{"formula": "NbSe3", "sg": "P21/m", "xc": "r²SCAN+D3(BJ)", "volume per atom [Å³/atom]": 21.2}
{"formula": "Y5Sc4In4 (101)", "sg": "I4/m", "case": "film 8.8 angstroms in thickness", "xc": "LDA", "remark": "doubtful: it includes the strain energy of another functional's geometry", "surface energy γ [J/m^2]": 1.31}
{"formula": "Fe5Co6Si (001)", "sg": "Immm", "case": "film 5.9 angstroms in thickness", "xc": "HSE06", "remark": "doubtful: it includes the strain energy of another functional's geometry", "surface energy γ [J/m^2]": 2.83}
{"formula": "KNaGdTaO5", "sg": "P4/nmm", "case": "substitutional chlorine on the oxygen site (Cl_O) (6-fold site), site fraction 1/20", "xc": "r2SCAN", "calculated width of the largest electronic gap close to EF [eV]": 2.188, "calculated occupied-unoccupied gap [eV]": 1.094}
{"formula": "ZnInNO", "sg": "Pca21", "xc": "r2SCAN", "volume per atom [Å³/atom]": 13.7}
{"formula": "TaRhNiZn", "sg": "I-4m2", "xc": "PBEsol", "wavenumber of the lowest-lying optical phonon at the Brillouin zone centre (negative if imaginary) [1/cm]": 136.9}
{"formula": "Mn2FeCo", "sg": "Pmm2", "xc": "r2SCAN", "DOS within ~0.4 eV of EF [states/eV per atom]": 1.143}
{"formula": "Cu3Si", "sg": "C2/m", "case": "neutral C interstitial, 32-atom cell, Cu-rich", "xc": "r²SCAN+rVV10", "remark": "doubtful: it includes the strain energy of another functional's geometry", "formation energy E_f [eV]": 2.77}